Computed values

| compound | case | functional | remark | result |
|---|---|---|---|---|
| isolated system of one neutral selenium atom and one neutral hafnium atom | lowest-lying state found, central collision (b = 0), energy in the centre-of-mass frame | scalar-relativistic ωB97M-V | not checked against measurements; lacks spin-orbit coupling, which matters here | distance of closest approach at 1 eV 1.787 Å; distance of closest approach at 3 eV 1.734 Å; distance of closest approach at 10 eV 1.610 Å; distance of closest approach at 30 eV 1.420 Å; distance of closest approach at 100 eV 1.146 Å; distance of closest approach at 300 eV 0.904 Å |
| an isolated pair of neutral Mn and Ta atoms | lowest electronic state found, head-on collision, by centre-of-mass energy | scalar-relativistic LDA | not checked against measurements; lacks spin-orbit coupling, which matters here | distance of closest approach at 1 eV 1.471 Å; distance of closest approach at 3 eV 1.435 Å; distance of closest approach at 10 eV 1.349 Å; distance of closest approach at 30 eV 1.217 Å; distance of closest approach at 100 eV 1.023 Å |
| isolated system of one neutral iridium atom and one neutral thallium atom | lowest-lying state found, central collision (b = 0), energy in the centre-of-mass frame | scalar-relativistic MP2 | not checked against measurements; lacks spin-orbit coupling, which matters here | distance of closest approach at 30 eV 1.554 Å; distance of closest approach at 100 eV 1.291 Å |
| isolated system of one neutral chromium atom and one neutral niobium atom | lowest-lying state found, central collision (b = 0), energy in the centre-of-mass frame | scalar-relativistic r2SCAN | not checked against measurements | distance of closest approach at 1 eV 1.564 Å; distance of closest approach at 3 eV 1.489 Å; distance of closest approach at 10 eV 1.363 Å; distance of closest approach at 30 eV 1.203 Å; distance of closest approach at 100 eV 0.992 Å; distance of closest approach at 300 eV 0.796 Å |
| an isolated pair of neutral Se and Ir atoms | lowest electronic state found, head-on collision, by centre-of-mass energy | scalar-relativistic LDA | not checked against measurements | distance of closest approach at 300 eV 0.918 Å; distance of closest approach at 1000 eV 0.681 Å; distance of closest approach at 3000 eV 0.504 Å |
| isolated system of one neutral germanium atom and one neutral hafnium atom | lowest-lying state found, central collision (b = 0), energy in the centre-of-mass frame | scalar-relativistic Hartree-Fock | not checked against measurements; lacks spin-orbit coupling, which matters here | distance of closest approach at 1 eV 2.060 Å; distance of closest approach at 3 eV 1.942 Å; distance of closest approach at 10 eV 1.681 Å; distance of closest approach at 30 eV 1.418 Å; distance of closest approach at 100 eV 1.131 Å |
| isolated system of one neutral lithium atom and one neutral lutetium atom | lowest-lying state found, central collision (b = 0), energy in the centre-of-mass frame | scalar-relativistic CCSD(T) | not checked against measurements | distance of closest approach at 1 eV 1.960 Å; distance of closest approach at 3 eV 1.648 Å; distance of closest approach at 10 eV 1.299 Å; distance of closest approach at 30 eV 1.022 Å; distance of closest approach at 100 eV 0.739 Å; distance of closest approach at 300 eV 0.526 Å |
| isolated system of one neutral tin atom and one neutral tantalum atom | lowest-lying state found, central collision (b = 0), energy in the centre-of-mass frame | scalar-relativistic r2SCAN | not checked against measurements; lacks spin-orbit coupling, which matters here | distance of closest approach at 1 eV 2.041 Å; distance of closest approach at 3 eV 1.947 Å; distance of closest approach at 10 eV 1.762 Å; distance of closest approach at 30 eV 1.525 Å; distance of closest approach at 100 eV 1.239 Å |
| isolated system of one neutral lithium atom and one neutral barium atom | lowest-lying state found, central collision (b = 0), energy in the centre-of-mass frame | scalar-relativistic CCSD(T) | not checked against measurements | distance of closest approach at 1 eV 2.461 Å; distance of closest approach at 3 eV 1.945 Å; distance of closest approach at 10 eV 1.481 Å; distance of closest approach at 30 eV 1.143 Å; distance of closest approach at 100 eV 0.801 Å; distance of closest approach at 1000 eV 0.3457 Å |
| an isolated pair of neutral Be and W atoms | lowest electronic state found, head-on collision, by centre-of-mass energy | scalar-relativistic Hartree-Fock | not checked against measurements | distance of closest approach at 300 eV 0.581 Å; distance of closest approach at 1000 eV 0.3869 Å; distance of closest approach at 3000 eV 0.2471 Å |
| isolated system of one neutral oxygen atom and one neutral hafnium atom | lowest-lying state found, central collision (b = 0), energy in the centre-of-mass frame | scalar-relativistic MP2 | not checked against measurements | distance of closest approach at 300 eV 0.670 Å; distance of closest approach at 1000 eV 0.4727 Å; distance of closest approach at 3000 eV 0.3218 Å |
| isolated system of one neutral cadmium atom and one neutral indium atom | lowest-lying state found, central collision (b = 0), energy in the centre-of-mass frame | scalar-relativistic PBE0 | not checked against measurements | distance of closest approach at 1000 eV 0.717 Å; distance of closest approach at 3000 eV 0.519 Å |
| isolated system of one neutral neon atom and one neutral osmium atom | lowest-lying state found, central collision (b = 0), energy in the centre-of-mass frame | scalar-relativistic MP2 | not checked against measurements | distance of closest approach at 300 eV 0.725 Å |
| an isolated pair of neutral Rh and Te atoms | lowest electronic state found, head-on collision, by centre-of-mass energy | scalar-relativistic LDA | not checked against measurements | distance of closest approach at 1 eV 1.821 Å; distance of closest approach at 3 eV 1.764 Å; distance of closest approach at 10 eV 1.639 Å; distance of closest approach at 30 eV 1.459 Å; distance of closest approach at 100 eV 1.212 Å; distance of closest approach at 300 eV 0.966 Å |
| isolated system of one neutral niobium atom and one neutral lutetium atom | lowest-lying state found, central collision (b = 0), energy in the centre-of-mass frame | scalar-relativistic r2SCAN | not checked against measurements | distance of closest approach at 1000 eV 0.696 Å; distance of closest approach at 3000 eV 0.515 Å |
| an isolated pair of neutral F and Cl atoms | lowest electronic state found, head-on collision, by centre-of-mass energy | scalar-relativistic r2SCAN | not checked against measurements | distance of closest approach at 1 eV 1.276 Å; distance of closest approach at 3 eV 1.218 Å; distance of closest approach at 10 eV 1.099 Å; distance of closest approach at 30 eV 0.944 Å; distance of closest approach at 100 eV 0.749 Å; distance of closest approach at 300 eV 0.563 Å |
| isolated system of one neutral cobalt atom and one neutral mercury atom | lowest-lying state found, central collision (b = 0), energy in the centre-of-mass frame | scalar-relativistic CCSD(T) | not checked against measurements; less sure, as one determinant describes the pair poorly | distance of closest approach at 30 eV 1.425 Å; distance of closest approach at 100 eV 1.132 Å; distance of closest approach at 300 eV 0.884 Å |
| isolated system of one neutral beryllium atom and one neutral cobalt atom | lowest-lying state found, central collision (b = 0), energy in the centre-of-mass frame | scalar-relativistic MP2 | not checked against measurements; less sure, as one determinant describes the pair poorly | distance of closest approach at 3 eV 1.389 Å |
| isolated system of one neutral titanium atom and one neutral tellurium atom | lowest-lying state found, central collision (b = 0), energy in the centre-of-mass frame | scalar-relativistic MP2 | not checked against measurements | distance of closest approach at 3000 eV 0.4255 Å |
| isolated system of one neutral aluminum atom and one neutral tellurium atom | lowest-lying state found, central collision (b = 0), energy in the centre-of-mass frame | scalar-relativistic ωB97M-V | not checked against measurements | distance of closest approach at 1000 eV 0.545 Å; distance of closest approach at 3000 eV 0.3667 Å |
| isolated system of one neutral boron atom and one neutral selenium atom | lowest-lying state found, central collision (b = 0), energy in the centre-of-mass frame | scalar-relativistic Hartree-Fock | not checked against measurements | distance of closest approach at 1 eV 1.379 Å; distance of closest approach at 3 eV 1.324 Å; distance of closest approach at 10 eV 1.200 Å; distance of closest approach at 30 eV 1.021 Å; distance of closest approach at 100 eV 0.762 Å; distance of closest approach at 300 eV 0.542 Å |
| isolated system of one neutral calcium atom and one neutral molybdenum atom | lowest-lying state found, central collision (b = 0), energy in the centre-of-mass frame | scalar-relativistic CCSD(T) | not checked against measurements | distance of closest approach at 10 eV 1.579 Å; distance of closest approach at 30 eV 1.330 Å; distance of closest approach at 100 eV 1.045 Å; distance of closest approach at 300 eV 0.809 Å; distance of closest approach at 1000 eV 0.571 Å; distance of closest approach at 3000 eV 0.3908 Å |
| an isolated pair of neutral Be and Cu atoms | lowest electronic state found, head-on collision, by centre-of-mass energy | scalar-relativistic Hartree-Fock | not checked against measurements | distance of closest approach at 1000 eV 0.2942 Å; distance of closest approach at 3000 eV 0.1791 Å |
| isolated system of one neutral sodium atom and one neutral aluminum atom | lowest-lying state found, central collision (b = 0), energy in the centre-of-mass frame | scalar-relativistic PBE0 | not checked against measurements | distance of closest approach at 1 eV 2.086 Å; distance of closest approach at 3 eV 1.790 Å; distance of closest approach at 10 eV 1.366 Å; distance of closest approach at 30 eV 1.048 Å; distance of closest approach at 100 eV 0.787 Å; distance of closest approach at 300 eV 0.567 Å |
| an isolated pair of neutral Ca and Ag atoms | lowest electronic state found, head-on collision, by centre-of-mass energy | scalar-relativistic CCSD(T) | not checked against measurements | distance of closest approach at 1000 eV 0.592 Å; distance of closest approach at 3000 eV 0.4034 Å |
| isolated system of one neutral manganese atom and one neutral tellurium atom | lowest-lying state found, central collision (b = 0), energy in the centre-of-mass frame | scalar-relativistic MP2 | not checked against measurements; less sure, as one determinant describes the pair poorly | distance of closest approach at 30 eV 1.403 Å |
| isolated system of one neutral germanium atom and one neutral rubidium atom | lowest-lying state found, central collision (b = 0), energy in the centre-of-mass frame | scalar-relativistic MP2 | not checked against measurements | distance of closest approach at 1 eV 2.279 Å; distance of closest approach at 3 eV 2.058 Å; distance of closest approach at 10 eV 1.713 Å; distance of closest approach at 30 eV 1.410 Å; distance of closest approach at 100 eV 1.094 Å; distance of closest approach at 300 eV 0.833 Å |
| isolated system of one neutral sodium atom and one neutral magnesium atom | lowest-lying state found, central collision (b = 0), energy in the centre-of-mass frame | scalar-relativistic PBE0 | not checked against measurements | distance of closest approach at 1000 eV 0.3363 Å; distance of closest approach at 3000 eV 0.2037 Å |
| an isolated pair of neutral Mg and Fe atoms | lowest electronic state found, head-on collision, by centre-of-mass energy | scalar-relativistic LDA | not checked against measurements | distance of closest approach at 1000 eV 0.4256 Å; distance of closest approach at 3000 eV 0.2803 Å |
| Mn–Mn pair (neutral atoms, isolated) | lowest-lying state found, central collision (b = 0), energy in the centre-of-mass frame | scalar-relativistic Hartree-Fock | not checked against measurements | distance of closest approach at 3 eV 2.119 Å; distance of closest approach at 10 eV 1.620 Å; distance of closest approach at 30 eV 1.213 Å; distance of closest approach at 100 eV 0.908 Å; distance of closest approach at 300 eV 0.696 Å; distance of closest approach at 1000 eV 0.511 Å |
| isolated system of one neutral arsenic atom and one neutral osmium atom | lowest-lying state found, central collision (b = 0), energy in the centre-of-mass frame | scalar-relativistic r2SCAN | not checked against measurements | distance of closest approach at 1000 eV 0.673 Å; distance of closest approach at 3000 eV 0.4985 Å |
| an isolated pair of neutral H and As atoms | lowest electronic state found, head-on collision, by centre-of-mass energy | scalar-relativistic MP2 | not checked against measurements | distance of closest approach at 1000 eV 0.1667 Å; distance of closest approach at 3000 eV 0.0858 Å |